Task: estimate the revPBE result for a neutral vacancy on the cobalt sublattice in cubic CoSbS (cobalt sulfoantimonide) (#198) (24-atom cell, from the pure elements) (remark: doubtful: it includes the strain energy of another functional's geometry).
Answer: energy of formation 2.10 eV

Q: What does HSE03 give for the (10-10) facet of rhombohedral Ag1 Cl2 Li1 (#166) (8.6 Å film)?
A: The calculated smallest valence-to-conduction band gap at the same k-point is 3.080 eV.

Q: What does r2SCAN meta-GGA give for monoclinic LaYO3 (lanthanum yttriate) (#12)?
A: The V/N is 14.9 Å^3/atom.

Q: What does PET-MAD-S 1.6+D3(BJ) (machine-learned potential) give for HfSSe (P3m1)?
A: The V/N is 23.7 Å^3/atom.

Q: What does HSEsol give for monoclinic Al3 As1 O12 P2 (#5) (remark: doubtful: it includes the strain energy of another functional's geometry)?
A: The excess enthalpy over a mechanical mixture of P3121 AlAsO4 and P3121 AlPO4 is 0.802 meV/atom.

Task: estimate the DFT (PBEsol) result for orthorhombic Al1 Ga1 O4 Zn1 (#74).
Answer: formation enthalpy -2.27 eV per atom

Task: estimate the DFT (PBEsol) result for the (111) facet of L12 Fe3Ge (4.1 Å film).
Answer: surface formation energy 1.89 J/m²

Q: What does DFT (PBEsol) give for a (10-10)-oriented film of Cr1 Pd1 Sb2 (about 7 Å thick, with Si for the outermost Sb)?
A: The ⟨dNN⟩ is 2.515 Å, the height difference Δz between the highest and lowest atoms is 4.434 Å and the dNN between a substituted site and the rest of the film is 2.426 Å.

Task: estimate the DFT (PBEsol) result for the (11-20) facet of trigonal In2 P1 Sb1 (#156) (4.4 Å film).
Answer: ionization potential (IP) 5.25 eV

Q: What does PBEsol+D3 give for a neutral vacancy on the gallium sublattice (next to 3 As and 1 Sb) in trigonal As1 Ga3 P1 Sb1 (#156) (24-atom cell)?
A: The calculated electronic gap between occupied and empty levels is 0.000 eV.

Task: estimate the r2SCAN meta-GGA result for the (110) facet of zinc-blende mercuric selenide (#216) (4.3 Å film).
Answer: CBM depth below vacuum 4.18 eV

Q: What does WC give for antimony on the silicon site in cubic perovskite strontium metasilicate (1 in 8) (remark: doubtful)?
A: The net spin magnetic moment per cell is 0.481 μB and the max. atomic spin moment ms is 0.082 μB.

Task: estimate the DFT (PBE) result for a neutral vacancy on the oxygen sublattice (site 3 of 4) in trigonal Cd1 O4 Zn3 (#156) (32-atom cell, from the pure elements) (remark: doubtful: it includes the strain energy of another functional's geometry).
Answer: energy of formation 1.14 eV

Q: What does DFT (PBE) give for rock-salt barium monoxide?
A: The V/N is 22.1 Å^3/atom.

Q: What does DFT-LDA give for monoclinic Se10 Sn3 Zr2 (#12) (remark: doubtful: it includes the strain energy of another functional's geometry)?
A: The formation enthalpy is -0.68 eV per atom.

Q: What does DFT (PBE) give for zinc on the gold site (site 2 of 3) in rhombohedral Au5 Cu1 Sn6 (#148) (20% Zn)?
A: The D(E) averaged from about 0.4 eV below to about 0.4 eV above EF is 0.385 states/eV per atom.

Q: What does DFT (PBE) give for boron on the carbon site (site 1 of 2) in rhombohedral C4 Si3 Sn1 (#160) (under -0.5% of biaxial strain in the (111) plane (on the ordered crystal's own axes), 1 in 16) (remark: doubtful)?
A: The net spin magnetic moment per cell is 0.000 μB and the max. atomic spin moment ms is 0.000 μB.

Task: estimate the rVV10 result for a neutral Te vacancy (site 3 of 5) in W4S3Te5 (P3m1) (48-atom cell).
Answer: mean outward NN displacement Δr around the defect -0.209 Å and maximum change in position of a host atom 0.255 Å

Q: What does PBE+D3(BJ) give for a neutral platinum-on-titanium antisite defect in trigonal Pt2 Se6 Ti1 (#164) (36-atom cell)?
A: The D(E) averaged from about 0.4 eV below to about 0.4 eV above EF is 0.275 states/eV per atom.

Q: What does DFT (PBE) give for the (111) surface of CaCd3 (Pm-3m) (13.2 Å film) (remark: doubtful)?
A: The D(E) averaged from about 0.2 eV below to about 0.2 eV above EF is 0.518 states/eV per atom.

Task: estimate the r2SCAN+rVV10 result for trigonal Mo2 S7 Te1 W2 (#156).
Answer: calculated electronic gap between occupied and empty levels 0.056 eV

Q: What does r2SCAN meta-GGA give for P substituting for S in a sheet of TaS2 (1 in 24)?
A: The lattice constant a is 3.390 Å, the height difference Δz between the highest and lowest atoms is 3.119 Å, the mean dopant-site bond length (CN = 3) is 2.451 Å and the per-atom area change ΔA/A0 is 0.293 %.

Q: What does DFT-LDA give for a 2D sheet of Mo1 Te8 W3?
A: The formation enthalpy is -0.12 eV per atom.

Q: What does r2SCAN+D4 give for a 2D sheet of rhombohedral As1 Hg2 I1 (#160) (2 layers)?
A: The calculated E_gap is 0.00 eV.

Q: What does DFT (PBEsol) give for the (100) facet of rutile chromium(IV) oxide (#136) (8.8 Å film)?
A: The ⟨dNN⟩ is 1.824 Å, the slab thickness d between the centres of the outermost atoms is 8.413 Å and the shortest interatomic distance is 1.762 Å.

Task: estimate the r2SCAN+D3(BJ) result for Bi4Sb4Te11Se (Pm) (remark: doubtful: it includes the strain energy of another functional's geometry).
Answer: formation enthalpy -0.20 eV per atom

Task: estimate the PBE+D3 result for hydrogen on the oxygen site in cubic argentous oxide (#224) (1 in 8) (remark: doubtful: it includes the strain energy of another functional's geometry).
Answer: substitution energy E_sub 0.93 eV

Task: estimate the DFT (PBE) result for the (10-10) facet of rhombohedral In1 N2 Sc1 (#166) (3.8 Å film).
Answer: surface formation energy 1.53 J/m²

Task: estimate the r2SCAN meta-GGA result for arsenic on the germanium site (site 2 of 5) in monoclinic Ge5 Si3 Sn2 (#8) (1 in 15).
Answer: lattice constant a 7.127 Å, lattice parameter b 4.107 Å, unit-cell edge length c 16.79 Å, mean dopant-site bond length (CN = 4) 2.573 Å and relative change in mean atomic volume 0.843 %

Task: estimate the DFT (PBE) result for the (11-20) surface of rhombohedral BiAlO3 (R3c) (5.4 Å film).
Answer: ⟨dNN⟩ 1.896 Å, slab thickness d between the centres of the outermost atoms 4.471 Å and shortest interatomic distance 1.748 Å

Task: estimate the B3LYP result for a neutral interstitial copper atom in trigonal Hf1 Se4 Zr1 (#164) (24-atom cell) (remark: doubtful).
Answer: net spin magnetic moment per cell 0.500 μB and max. atomic spin moment ms 0.055 μB

Task: estimate the vdW-DF-cx result for K3AgCr2O8 (P-3m1).
Answer: V/N 15.9 Å^3/atom